Calculated properties

r2SCAN gives dialuminium titanium pentaoxide (Al2TiO5) [Pnnm, #58] (+2% biaxial strain parallel to (010)) a CBM effective mass of 2.33 mₑ.
PBEsol+D3(BJ) gives ordered Rb0.5NaLi1.5P [R-3m, #166] a CBM effective mass of 0.18 mₑ.
vdW-DF-cx predicts that C4H9Cl2F3O3PSSb [P21/c] has a CBM effective mass of 3.02 mₑ.
r2SCAN predicts that ordered Rb1.5K0.5CuAs [Pm, #6] (constrained to the Rb3KCu2P2 lattice) has a CBM effective mass of 0.42 mₑ.
r2SCAN predicts that oxide argyrodite BrLi6O5P has a CBM effective mass of 0.58 mₑ.
LAK predicts that HgMg5S4Se2 [P3m1, #156] (-4.5% equibiaxial strain in (11-20), other strain components zero) has a CBM effective mass of 0.31 mₑ.
LDA gives As2TeZn [R3m, #160] (-0.5% biaxial strain parallel to (0001)) a CBM effective mass of 0.19 mₑ.
PBEsol gives NbO5V [P4/nmm, #129] (uniaxial [001] strain of -1%) (remark: doubtful) a CBM effective mass of 0.92 mₑ.
rev-vdW-DF2 gives CdI2-type nickel(IV) oxide (applied [11-20]–[1-100] shear of +2.25%) (remark: doubtful) a CBM effective mass of 0.75 mₑ.
r2SCAN predicts that GeSi13 [Cm] (+0.8% uniaxial strain along [010]) has a CBM effective mass of 0.26 mₑ.
PBEsol predicts that Cu2HgS2Te2Zr [C2, #5] (uniaxial [001] strain of -0.75%) (remark: doubtful: the gap is so narrow that the bands may be inverted) has a CBM effective mass of 0.33 mₑ.
HSE12+SOC predicts that CsZn2I5 [C2] has a CBM effective mass of 0.36 mₑ.
r2SCAN gives BiCl6MnRb [P312, #149] a CBM effective mass of 1.22 mₑ.
HSE06+D3(BJ) predicts that C6N6O3 [P21] (+2.25% biaxial strain in the (001) plane, other dimensions held) has a CBM effective mass of 2.60 mₑ.
r2SCAN+D3(BJ) gives C2H6Zn [P21/c] a CBM effective mass of 0.82 mₑ.
WC gives As2GaInORb2 [Cm, #8] a CBM effective mass of 0.14 mₑ.
HLE16 predicts that Pt3Si3Ti2Zr [P3m1, #156] (-2% biaxial strain parallel to (0001)) has a CBM effective mass of 0.46 mₑ.
r2SCAN predicts that ordered AlP0.2Sb0.8 [R3m, #160] (+0.5% biaxial strain parallel to (0001)) has a CBM effective mass of 0.18 mₑ.
TASK gives C12H12N2Te2 [P-1, #2] (at a pressure of 8 GPa) a CBM effective mass of 0.69 mₑ.
PBEsol predicts that Be2S7Zn5 [R3m, #160] has a CBM effective mass of 0.24 mₑ.
HSE06 predicts that α-quartz germanium(IV) oxide has a CBM effective mass of 0.42 mₑ.
r2SCAN+D3(BJ) gives C6H3F3 [C2/c, #15] (at a pressure of 3 GPa) a CBM effective mass of 2.58 mₑ.
mBEEF predicts that AsBr5Sr4 [C2/m, #12] has a CBM effective mass of 0.55 mₑ.
TASK gives C6H9N5Pd [P-1, #2] (remark: doubtful) a CBM effective mass of 6.05 mₑ.
HSE06 gives tungstia (WO3) [P-42_1m, #113] (uniaxial [001] strain of -0.8%) (remark: doubtful) a CBM effective mass of 0.39 mₑ. As measured, unstrained WO3 (P21/c) has an electron mass of 0.9 m_e (298 K, approximate value).
r2SCAN predicts that BGa3P4 [I-42m, #121] (at a pressure of 3 GPa) has a CBM effective mass of 0.32 mₑ.
PBEsol+D3 predicts that ClCsF [I4/mmm, #139] has a CBM effective mass of 2.24 mₑ.
r2SCAN predicts that Ag2SSe2Ti [Cmc2_1, #36] has a CBM effective mass of 0.94 mₑ.
r2SCAN gives KIn3P2Te2 [P-4m2] a CBM effective mass of 0.13 mₑ.
PBEsol+D3 predicts that cuprous hydride (CuH) [P6_3mc, #186] (+2.4% equibiaxial strain in (0001), other strain components zero) (remark: doubtful) has a CBM effective mass of 0.17 mₑ.
HSE06 predicts that BaKP [F-43m, #216] has a CBM effective mass of 0.27 mₑ.
HSE06 gives ordered K1.5Rb1.5H2F [C2, #5] a CBM effective mass of 0.62 mₑ.